DFT-HSE06 gives the (100) facet of SrCo2GeP (space group I4mm, no. 107) (7.5 Å thick film) a work function of 3.95 eV.

TASK gives the (001) surface of beta-OsP4 (space group P-1) (18.7 Å film) a calculated band gap of 0.95 eV. Experimentally, bulk OsP4 (h, triclinic, P-1) has a band gap of 0.6 eV (powder, 450 to 500 K, thermal gap, twice the resistivity activation energy, resistivity vs temperature).

HSEsol predicts that BaMnF4 (space group Cmc21) (remark: not the ground state) has a calculated band gap of 4.18 eV.

SCAN+rVV10 predicts that Ta substituting for Zr (12-fold site) in Zr6SiSb2 (space group P31m) (1 in 18) (remark: doubtful: it includes the strain energy of another functional's geometry) has a substitution energy of 1.03 eV.

MACE-MPA-0 (machine-learned potential) gives the (100) facet of CoSe2 (space group C2/m, no. 12) (8.8 Å thick film) a surface energy of 0.35 J/m2.

vdW-DF2 predicts that gamma-TiAl (space group P4/mmm, no. 123) has a density of states within about 0.4 eV of the Fermi level of 0.899 states/eV per atom.

PET-OMat-S (machine-learned potential) gives Au2HgSiSSe3 (space group Cm, no. 8) (remark: doubtful: it relaxed to a cell whose proportions differ from the given one's by over 8%) a formation energy of -0.19 eV/atom.

SevenNet-l3i5 (machine-learned potential) gives Ti3Ru2 (space group P4/mmm) a volume of 15.2 Å³/atom.

DFT (LDA) predicts that Ta3VIr2Co4 (space group Amm2) (remark: doubtful: it includes the strain energy of another functional's geometry) has an energy of mixing from Ta2IrCo2 and V2IrCo2 in the P4/mbm structure of 15.01 meV/atom.

WC predicts that the point defect S_{N} in V3PdN (space group R-3m, no. 166) (1/7 substitution) has a density of states within about 0.4 eV of the Fermi level of 1.027 states/eV per atom.

MS-B86bl gives the (110) facet of Sc4HfRu (space group P4/mmm, no. 123) (6.8 Å thick film) a density of states within about 0.2 eV of the Fermi level of 1.404 states/eV per atom.

DFT-PBEsol gives Mg substituting for In in InGaSSe (space group P2/m) (1 in 8) a substitution energy of -0.20 eV.

vdW-DF3-opt1 predicts that Mg4Zr5 (space group I4/mmm, no. 139) has a calculated band gap of 0.00 eV.

DFT-r2SCAN predicts that cubic BaSnO3 (space group Pm-3m, no. 221) has a calculated widest gap near the Fermi level of 1.565 eV and a calculated gap between filled and empty levels of 1.565 eV. In experiments on it, the band gap is 3.1 eV (perovskite).

HISS predicts that the (010) facet of LaYIrGa (space group Amm2, no. 38) (10.4 Å thick film) (remark: doubtful: it includes the strain energy of another functional's geometry) has a surface energy of 1.00 J/m2.

DFT-HSE06 gives the (010) surface of Mg2Si (space group Pnma) (6.3 Å film) a density of states within about 0.2 eV of the Fermi level of 0.194 states/eV per atom.